{"formula": "Sr3MgIn", "sg": "Cmcm", "xc": "SevenNet-l3i5 (machine-learned potential)", "remark": "without LO-TO splitting", "ω_max(Γ) [1/cm]": 133}
{"formula": "tetragonal Ti3Se", "sg": "I-4", "xc": "GGA-PBEsol", "V/N [Å3/atom]": 15.8}
{"formula": "tetragonal nickel tantalate(100) slab", "sg": "P4_2/mnm", "case": "7.1-Å-thick slab", "xc": "HSE12s", "VBM depth below vacuum [eV]": 9.11}
{"formula": "tetragonal HfFeGe(001) slab", "sg": "P4/nmm", "case": "6.2-Å-thick slab", "xc": "r2SCAN+rVV10", "E_vac − E_CBM [eV]": 3.15}
{"formula": "CrVO4-type thallium(III) phosphate", "case": "substitutional indium impurity at the thallium site, 1 out of 6", "xc": "SevenNet-l3i5 (machine-learned potential)", "substitutional energy [eV]": -2.47}
{"formula": "hexagonal ZrTa2", "sg": "P6_3/mmc", "xc": "MVS", "mean density of states in a window of roughly ±0.4 eV centred on EF [states/eV per atom]": 1.582}
{"formula": "monoclinic InGaS2(010) slab", "sg": "P2_1/m", "case": "5.5-Å-thick slab", "xc": "GGA-PBEsol", "E_vac − E_CBM [eV]": 3.68}
{"formula": "monoclinic MnNiS4", "sg": "C2/m", "xc": "r2SCAN+rVV10", "remark": "doubtful: it includes the strain energy of another functional's geometry", "E_form [eV atom⁻¹]": -0.59}